Computed values

Task: estimate the HSE06 result for Ti₄Mo(101) (space group I4/m) (8.7 Å film).
Answer: N(E) within ~0.2 eV of EF 0.868 states/eV per atom

Q: What does HSE06 give for Mg₄Ag₅Bi(110) (space group P4/mmm) (7.1 Å film)?
A: The N(E) within ~0.2 eV of EF is 0.312 states/eV per atom.

Task: estimate the PBEsol result for the (10-10) surface of PdCu (space group R-3m) (9.3 Å film).
Answer: N(E) within ~0.2 eV of EF 0.678 states/eV per atom

Task: estimate the HISS result for a thin (010)-oriented layer of Ru₂CuAl₃ (about 12 Å thick ({110} on the underlying cubic axes), with Co for the outermost Ru).
Answer: N(E) within ~0.2 eV of EF 0.212 states/eV per atom, spin polarization near the Fermi level 35.94 % and largest on-site spin moment 1.795 μB

Q: What does HSE06 give for TaW₃ (space group Immm)?
A: The N(E) within ~0.2 eV of EF is 0.299 states/eV per atom and the mean magnitude of the group velocity on the Fermi surface is 8.635 10⁵ m/s.

Q: What does r²SCAN give for ε-Au₃In(001) (20.5 Å film)?
A: The N(E) within ~0.2 eV of EF is 0.284 states/eV per atom.

Task: estimate the r²SCAN result for TiNbMo(112̄0) (space group P3m1) (8.9 Å film).
Answer: N(E) within ~0.2 eV of EF 1.137 states/eV per atom

Task: estimate the r²SCAN result for SrAuP(100) (space group I4̄m2) (8.6 Å film).
Answer: N(E) within ~0.2 eV of EF 0.356 states/eV per atom

Q: What does HISS give for TiNiSb (space group F-43m)?
A: The N(E) within ~0.2 eV of EF is 0.574 states/eV per atom and the mean magnitude of the group velocity on the Fermi surface is 4.557 10⁵ m/s.

Q: What does HSE06 give for a (100) film of Ti2Pt (about 8 Å thick, with Cu for the outermost Pt)?
A: The N(E) within ~0.2 eV of EF is 0.744 states/eV per atom.

Task: estimate the PBEsol result for TiTa₂W₄(001) (space group C2/m) (21.3 Å film).
Answer: N(E) within ~0.2 eV of EF 0.760 states/eV per atom

Task: estimate the HSE06+D3(BJ) result for NbWSnS₆ (space group Cm).
Answer: N(E) within ~0.2 eV of EF 0.272 states/eV per atom

Q: What does HSE12s give for a thin (112̄0)-oriented layer of TiAgIn (about 9 Å thick, with Mg for the outermost Ag)?
A: The N(E) within ~0.2 eV of EF is 0.252 states/eV per atom, the spin polarization near the Fermi level is -29.33 % and the largest on-site spin moment is 1.574 μB.

Task: estimate the PBEsol result for RuNi₈(100) (space group I4/mmm) (11.2 Å film).
Answer: N(E) within ~0.2 eV of EF 1.679 states/eV per atom, spin polarization near the Fermi level -34.96 % and largest on-site spin moment 0.816 μB

Task: estimate the vdW-DF-C09 result for LaIrAl (space group P-62m).
Answer: N(E) within ~0.2 eV of EF 0.733 states/eV per atom

Q: What does r2SCAN+rVV10 give for Ni₃Te₂Se₄(010) (space group C2/m) (5.5 Å film)?
A: The N(E) within ~0.2 eV of EF is 0.605 states/eV per atom.